Simulation summary

tetragonal W₄Mo₃ [#139], neutral tungsten-site vacancy (VW) (next to 4 Mo and 4 W), supercell size: 35 atoms, chemical potential limit: W-rich | PET-OMAD-S (machine-learned potential) | formation energy: 3.28 eV
tetragonal In₅GaP₆ [#115], neutral indium-site vacancy (VIn) (site 3 of 3), pure-element reservoirs, 24-atom supercell | DFT-r2SCAN (remark: doubtful: it includes the strain energy of another functional's geometry) | formation energy: 4.70 eV
Na2Cu2TeO6 [C2/m], neutral Na vacancy, 33-atom cell, from the pure elements | PET-OMat-S (machine-learned potential) | formation energy: 3.14 eV
GST-124 (GeSb₂Te₄), neutral antimony-on-germanium antisite (SbGe) in a sheet, pure-element reservoirs, 28-atom supercell | DFT-PBE | formation energy: 0.30 eV
beta-trisilicon tetranitride [#176], neutral silicon-site vacancy (VSi), supercell size: 28 atoms, chemical potential limit: N-rich | optB88-vdW (remark: doubtful: it includes the strain energy of another functional's geometry) | formation energy: 8.57 eV
trigonal SnSi₂ [#156], neutral tin-site vacancy (VSn) (site 2 of 4), supercell size: 36 atoms, chemical potential limit: Sn-rich | DFT-r2SCAN | formation energy: 2.88 eV
tetragonal ordered Hf₀.₂₅Zr₀.₇₅O₂ [#121], neutral oxygen-site vacancy (VO) (next to 1 Hf and 1 Zr), pure-element reservoirs, 24-atom supercell | SevenNet-l3i5+D3(BJ) (machine-learned potential) | formation energy: 6.12 eV
titanium mononitride (TiN), neutral nitrogen-site vacancy (VN), supercell size: 32 atoms, chemical potential limit: N-rich | DFT-PBEsol (remark: doubtful) | formation energy: 2.94 eV